Computed values

Rh(CH3C(O)CHC(CH2)O)(acac)2 adsorbed on Rh(111), acac: acetylacetonate
functional: optB88-vdW//rev-vdW-DF2
remark: the same calculation in rev-vdW-DF2 missed its lab check
formation energy ΔEf with respect to solid rhodium and gaseous CH₄, H₂O and H₂: 13.03 eV

amorphous Al3O3N, one H2 molecule, at one cell's lowest site, centred 2.21 Å from the nearest atom of the undisturbed glass, closest contact H to Al 2.21 Å
functional: r2SCAN+rVV10
remark: not checked against measurements; a learned potential made the glass; for the intact gas, which may also react with the glass
incorporation energy E_inc (free-gas reference, negative means bound): 0.35 eV
solution-energy zero-point correction ΔE_ZPE: 0.16 eV